[r²SCAN+rVV10] substrate-free ZrO2 film with a thickness of 5 cation layers, cut parallel to the (111) plane of the polar Pca21 crystal, polar axis c, 1×2 cell, with 1 × (O²⁻ added on the positive face and O²⁻ taken off on the negative face) per 92 Å² cell (remark: not checked against measurements): fraction of the bulk polar displacement present at the slab centre, along the bulk polar direction = 105 %, magnitude of the lateral cation–anion polar displacement at the film's mid-thickness = 0.241 Å, cation off-centering with respect to the anion sublattice in the middle of the film, toward the positive face = 0.183 Å